First-principles data

Li4CoIrO6 (C2, #5); r2SCAN+U; effective electron mass at 3° to the a* axis 13 m₀; electron effective mass along the b axis 20 m₀; electron effective mass me* at 3° from c 23 m₀
C11H9ClN2O2 (P-1, #2); r2SCAN+rVV10; effective mass mn* for electrons 4° away from [011] 1.3 m₀; effective electron mass at 17° to the a* axis 14 m₀; effective mass mn* for electrons 15° away from [11−1] 19 m₀
Pb2Ti4O9F2 (C2/m); DFT-r2SCAN; electron effective mass along the b axis 0.95 m₀; electron effective mass me* at 10° from c 5.2 m₀; effective electron mass at 10° to the a* axis 28 m₀
CdIrF6 (R-3, #148); DFT-r2SCAN; me* in the ab plane 39 m₀; conduction-band effective mass along c 9.2 m₀
Al4CON2 (I-42m, #121); DFT-r2SCAN; me* in the ab plane 0.44 m₀; conduction-band effective mass along c 0.37 m₀
LuSBr (Pmmn, #59); r2SCAN+rVV10; me* along a 0.36 m₀; conduction-band effective mass along c 0.96 m₀; electron effective mass along the b axis 1.4 m₀
Li2YPuO6 (R-3, #148); DFT-r2SCAN; me* in the ab plane 11 m₀; conduction-band effective mass along c 25 m₀
Tl2CoCl2F2 (C2/m, #12); r2SCAN+U+rVV10; electron effective mass along the b axis 4.5 m₀; me* along a 40 m₀
C16H14F2O3S (P1, #1); r2SCAN+rVV10; effective mass mn* for electrons 21° away from [1−1−1] 1.3 m₀; effective mass mn* for electrons 13° away from [111] 2.9 m₀; effective mass mn* for electrons 18° away from [01−1] 32 m₀
SrLaON (P4/mmm, #123); DFT-r2SCAN; me* in the ab plane 0.29 m₀; conduction-band effective mass along c 1.6 m₀
RbTl(BF4)2 (R-3m, #166); DFT-r2SCAN; me* in the ab plane 0.86 m₀; conduction-band effective mass along c 1.1 m₀
CsBr2F11 (I4/mcm, #140); DFT-r2SCAN; me* in the ab plane 3.9 m₀